Compound  System  Functional  Remark  Result
gaseous HfCl3(NSi2H6)  name: trichloro(disilylamido)hafnium  ωB97M-V without VV10//ωB97X-D3(BJ)  not checked against measurements  isotropic static electronic polarizability 20.5 Å^3
chlorinated monoclinic HfO2(-111), with 9.2 Cl per nm²  reaction Hf* + Cl* + Hdmae(g) → Hf(dmae)* + HCl(g) (dmae = 2-dimethylaminoethoxide) at a top Hf atom (originally bonded to 4 O and 3 Cl), 1.31 nm² cell  ωB97M-V//r²SCAN+rVV10  not checked against measurements; includes the strain of a crowded layer; may include a rearrangement of the surface  reaction energy for uptake of the ligand -1.15 eV
Sc in place of Al paired with O in place of N at the 180° domain wall on (21-30) in wurtzite AlN  an IDB* with a kink every 2½ cells, whose step moves those kinks, charge +1, defect at (0.333, 0.667, 0) and (-0.333, 0.333, 0) of the non-polar parent's cell, one defect per 123 Å² of wall  r²SCAN+rVV10  not checked against measurements; uncorrected for its images' field, which can attract the wall  overall migration barrier of the domain wall past the defect in the easier direction 1.727 eV; overall energy barrier for the domain wall to pass the defect, harder direction 1.793 eV
gas-phase reaction BMe3 + NH3 → BMe2(NH2) + CH4  -  r²SCAN-D4//PBE0-D3(BJ)  not checked against measurements  298 K reaction enthalpy -127.5 kJ/mol
tetragonal (P42/nmc) Hf0.5Zr0.5O2 co-doped with Gd on 6.25% and Sc on 6.25% of the cation sites, with compensating vacancies on 3.12% of the O sites  zero pressure, one Hf14Zr14Gd2Sc2O62 SQS  hybrid DFT (HSE06)  not checked against measurements; the tetragonal cell is distorted, and is tetragonal only on average  min(apc, bpc, cpc) 5.096 Å; intermediate edge length of the pseudocubic cell 5.096 Å; largest pseudocubic lattice parameter 5.161 Å
H/Cu(111)  2.0 hydrogen atoms per square nanometre, energetically most favourable site  RPBE on rescaled rev-vdW-DF2 geometries  the same calculation in rev-vdW-DF2 missed its lab check on pure metals  reaction energy for 1/2 H2(g) → H(ads) (negative means exothermic) -0.07 eV
unimolecular decomposition of ReO(OH)(g) to Re(OH)(g) and O(g)  -  r²SCAN-D4//ωB97X-D3(BJ)  not checked against measurements  bond dissociation energy D_0 7.14 eV
pseudomorphic V on fcc Co(111)  -  rev-vdW-DF2  the same calculation in r2SCAN+rVV10 missed its lab check on wetting; a layer relaxed to another structure in this method  energy change per atom on swapping the first monolayer with the substrate's outermost layer -0.35 eV
Si–O bond cleavage by aqueous OH⁻ in the low-k organosilicate cluster model Si(CH3)(OH)2-OSiH3  3 added explicit waters, c(etchant) = 1 mol/L, along the associative path  PBE0-D3(BJ)/SMD//B3LYP-D4  this method missed its lab check  largest free energy barrier at 25 °C measured from the reactants or any preceding minimum 69.9 kJ/mol; log10 of the per-bond transition state theory rate in s⁻¹ at 25 °C in 1 M etchant 0.6
H-terminated Si(001)-(2×1) with rebonded SB steps  reaction H* + H* → H2(g) (recombinative desorption) at the two atoms of the upper terrace's last dimer (Si-H and Si-H), 4.73 nm² surface cell  transition-state theory on HSE06-D3(BJ)//r²SCAN+rVV10 with a CCSD(T) cluster correction  r2SCAN+rVV10 missed its lab check on barriers; a bare dimer is flat rather than buckled in some state  log10 of the rate constant in s⁻¹ at 400 °C -7.1; log10 of the rate constant in s⁻¹ at 600 °C -2.3; log10 of the rate constant in s⁻¹ at 800 °C 0.7; log10 of the rate constant in s⁻¹ at 1000 °C 2.7
beta-Ga2O3  interstitial carbon atom, charge 0, at a 3-fold site of O, C1 symmetry, local vibrational mode: the highest of 2, mainly a stretch of O-C  RPBE at r²SCAN's lattice  its lab check passed, but had no case like this  harmonic vibrational wavenumber 1509 1/cm
Al(C2H5)I2 adsorbed on Al-terminated θ-CuAl2(001)  -  RPBE//rev-vdW-DF2  the same calculation in rev-vdW-DF2 missed its lab check  surface binding energy of the adsorbate, Eb (negative if bound) -1.08 eV; formation energy relative to Al(s), CH4(g), HI(g) and H2(g) -1.40 eV
reduced-density amorphous InGaZnO4 (ρ = 4.75 g cm⁻³)  Zn atom (bonded to 4 O at 1.95 to 2.04 Å), melt-quench model no. 2, without defects  r²SCAN with semicore states  such values missed their lab check; a learned potential made the glass  ⁶⁷Zn quadrupolar coupling constant C_Q -18.9 MHz
gaseous Hmmp  name: 1-methoxy-2-methyl-2-propanol  ωB97X-D3(BJ)  -  minimum Hirshfeld group charge q(CH3) 0.00 e; max. signed Hirshfeld charge on one CH3 group 0.11 e; charge from Hirshfeld population analysis on the O atom with no H attached -0.17 e; stockholder (Hirshfeld) charge on the CH2 group 0.08 e; charge from Hirshfeld population analysis on the C atom with no H attached 0.05 e; stockholder (Hirshfeld) charge on the OH group -0.09 e
CoF2* on Co/Si-terminated CoSi(100)  -  RPBE//rev-vdW-DF2  the same calculation in rev-vdW-DF2 missed its lab check; some starts fell apart, so it may be short-lived  surface binding energy of the adsorbate, Eb (negative if bound) -2.14 eV; E_f [reference phases: Co(s), HF(g), H2(g)] -0.25 eV
bare (110) face of tungsten  reaction MoCl5 → MoCl4* + Cl* at a full inhibitor layer of iodoethane (bound by EtI → C2H4* + I* + ½ H2; 2.7 per nm²), less one molecule per cell,, 1.48 nm² supercell  optB88-vdW//r²SCAN+rVV10  not checked against measurements; an unconfirmed saddle; the inhibitors move aside, over an unknown barrier; the reference layer relaxed to a lower form  energy of the transition state with respect to the separated reactants -5.16 eV; energy barrier with respect to the adsorbed state 0.27 eV; change in transition-state energy on inhibition, inhibited minus uninhibited, most favourable site on each surface 0.84 eV